At the r2SCAN level, the (20-21) facet of Rh3BaGe2 (P6/mmm) shows a vacuum work function of 3.52 eV.
At the r2SCAN level, the (001) surface of K5Te (Pmmn) shows a vacuum work function of 2.34 eV.
At the r2SCAN level, the (111) surface of LiAg3 (Pm-3m) shows a vacuum work function of 4.01 eV.
At the r2SCAN level, the (10-12) surface of delta-AuSn (P63/mmc) shows a vacuum work function of 4.65 eV.
According to r2SCAN, the (120) facet of Be2NiCo (Pmc21) has a vacuum work function of 4.94 eV.
At the r2SCAN level, the (10-10) facet of Sn2Cu3Sb (P63/mmc) shows a vacuum work function of 4.52 eV.
According to r2SCAN, the (100) facet of BePt8Ir8Si7 (F-43m) has a vacuum work function of 5.10 eV.
According to r2SCAN, the (10-10) surface of AgZn3 (P63/mmc) has a vacuum work function of 4.25 eV.